With DFT-LDA, we obtain for PbSe (#186) a lowest optical phonon at the zone centre (negative if imaginary) of 20.33 cm⁻¹. With SOGGA, we obtain for AlIn₃As₄ (#160) a volume of 26.6 Å³ per atom. Calculations on Si4C3Ge (I-42m) (+1% uniaxial strain along [110]) with DFT (PBEsol) (remark: without LO-TO splitting) yield a highest zone-center phonon frequency of 731 cm⁻¹. Calculations on ZnCu₂GeSeS₃ (#8) with SevenNet-l3i5 (machine-learned potential) yield a transverse speed of sound in a polycrystal of 2.316 km/s and an elastic Debye temperature of 285.7 K. Calculations on MgZn2Cl6 (C2/m) (on the lattice of MgCd2Cl6) with r²SCAN+D3(BJ) (remark: without LO-TO splitting) yield a highest zone-center phonon frequency of 299 cm⁻¹. Calculations on MoTaSnSe6 (P3m1) with HSE06 hybrid DFT (remark: doubtful: it includes the strain energy of another functional's geometry) yield a formation energy of -0.48 eV per atom. Calculations on AlNi (#198) with TPSS yield a density of states within about 0.2 eV of the Fermi level of 0.351 states/eV per atom. Calculations on Ti₄Se₅ (#87) with HISS yield a density of states within about 0.2 eV of the Fermi level of 0.243 states/eV per atom.